HgCd3Te4 in I-42m, interstitial Ag | r2SCAN+rVV10 (remark: may include the filling of a band) | Ag–host binding energy for a single guest atom -1.46 eV
cubic Cd₃BeSe₄ in P-43m, #215, interstitial silver atom (Agᵢ) | r2SCAN+rVV10 (remark: may include the filling of a band) | Ag–host binding energy for a single guest atom -2.08 eV
MgTa2N4 in Cmcm, interstitial Ag | r2SCAN meta-GGA (remark: for that concentration alone, with the framework broken) | Ag–host binding energy for a single guest atom -3.89 eV
triclinic Ba₂Ru₇O₁₈ in P-1, #2, interstitial silver atom (Agᵢ) | r2SCAN meta-GGA | Ag–host binding energy for a single guest atom -2.82 eV | relaxation volume of one Ag interstitial 20.0 Å3 | net cell magnetic moment change ΔM for one added Ag atom 1 μ_B
orthorhombic NaGaO₂ (sodium gallate) in Pbca, #61, interstitial silver atom (Agᵢ) | r2SCAN meta-GGA | Ag–host binding energy for a single guest atom -3.63 eV | relaxation volume of one Ag interstitial 20.8 Å3 | net cell magnetic moment change ΔM for one added Ag atom 0.00 μ_B
MgCdZn2Se4 in I-42m, interstitial Ag | r2SCAN+rVV10 (remark: may include the filling of a band) | Ag–host binding energy for a single guest atom -2.50 eV
orthorhombic ordered Cd₀.₆Zn₀.₄Te₀.₂Se₀.₈ in Imm2, #44, interstitial silver atom (Agᵢ) | r2SCAN+rVV10 (remark: may include the filling of a band) | Ag–host binding energy for a single guest atom -1.95 eV
GdGaO3 in Pnma, interstitial Ag | r2SCAN meta-GGA (remark: with the framework broken) | Ag–host binding energy for a single guest atom -7.69 eV
Zn2TeSe in R3m, interstitial Ag | r2SCAN+rVV10 (remark: may include the filling of a band) | Ag–host binding energy for a single guest atom -2.32 eV
CaZnSi₂O₆ clinopyroxene, interstitial silver atom (Agᵢ) | r2SCAN meta-GGA | Ag–host binding energy for a single guest atom -3.60 eV | relaxation volume of one Ag interstitial 52.5 Å3 | net cell magnetic moment change ΔM for one added Ag atom 0.96 μ_B
tetragonal MgIn₂GeN₄ in I-42m, #121, interstitial silver atom (Agᵢ) | r2SCAN meta-GGA (remark: with one Mg atom pushed out of its site, may include the filling of a band) | Ag–host binding energy for a single guest atom -4.20 eV
hexagonal Hf₃Al₃C₅ in P6₃/mmc, #194, interstitial silver atom (Agᵢ) | r2SCAN meta-GGA (remark: with a doubt in its output) | Ag–host binding energy for a single guest atom -6.83 eV